PBE+D3(BJ) gives Ta2W2Se7Te (Cm) a mean interatomic distance between tantalum and its 6 nearest neighbouring atoms of 2.598 Å. DFT (PBE) predicts that Ti2CN (R-3m) has a density of electronic states g(E) within roughly 0.4 eV on either side of the Fermi level of 0.322 states/eV per atom. GLLB-SC predicts that Ge4Se3S (R3m) has a conduction-band effective mass of 0.33 m_0. PBE+D3 predicts that Zn substituting for Ga (Zn_Ga) (site 1 of 2) in InGaAs2 (Amm2) (substitution level 1/8) (remark: doubtful: it includes the strain energy of another functional's geometry) has a substitution energy E_sub of 0.89 eV. r2SCAN meta-GGA predicts that Hf2TiCN2 (I4mm) has a density of electronic states g(E) within roughly 0.4 eV on either side of the Fermi level of 0.286 states/eV per atom. DFT (PBE) predicts that the neutral Si vacancy (V_Si) in stishovite (SiO2) (periodic cell with 24 atoms) (remark: doubtful: the moment doesn't fit the electron count, so bands are partly filled on this k-mesh) has a net μ_spin per cell of 3.343 Bohr magnetons and a largest single-site spin moment (m_max) of 0.436 Bohr magnetons. r2SCAN meta-GGA predicts that the (100) surface of CoNi2Si6 (Immm) (7.6 Å film) (remark: doubtful) has a density of electronic states g(E) within roughly 0.2 eV on either side of the Fermi level of 0.229 states/eV per atom. r2SCAN meta-GGA gives a neutral Nb vacancy in NbGe3 (Pm-3n) (32-atom cell) an average outward displacement of the defect's nearest neighbors of 0.008 Å and a maximum host-atom displacement of 0.078 Å. PBEsol+D3 predicts that MgZn3Ge2Si2N8 (P1) (remark: doubtful) has a hole effective mass mh* harmonically averaged over directions of 1.417 m_0. DFT (PBE) gives SiGeO4 (P21/c) a heat of formation of -2.09 eV atom⁻¹. rev-vdW-DF2 predicts that PtPBr (P3m1) has a density of electronic states g(E) within roughly 0.4 eV on either side of the Fermi level of 0.175 states/eV per atom. In the lab, Al0.5In0.5N (alloy, wurtzite, P63mc) shows an optical gap of 2.56 eV (film, sputtered on sapphire, degenerate n-type 10^20-10^21 cm-3, Burstein-Moss shifted). HSE06@PBE predicts that InAlN2 (P3m1) has a calculated Eg of 2.08 eV. HSE06 hybrid DFT gives a neutral O vacancy (site 2 of 4) in SnSiO4 (P21) (24-atom cell) a calculated width of the largest electronic gap close to EF of 4.214 eV and a calculated electronic gap between occupied and empty levels of 4.214 eV. r2SCAN meta-GGA predicts that AgInTeSe (Pmm2) has an atomic volume of 31.0 Å³ per atom. r2SCAN meta-GGA predicts that C substituting for N (C_N) in Ga4PN3 (P-43m) (substitution level 1/12) has a unit-cell edge length a of 4.753 Å, a mean dopant-site bond length (CN = 4) of 2.007 Å and a relative change in volume per atom of 0.459 %. MACE-MPA-0 (machine-learned potential) gives Ga3Al2InSb6 (Cm) a Debye temperature from elastic constants of 173.8 K.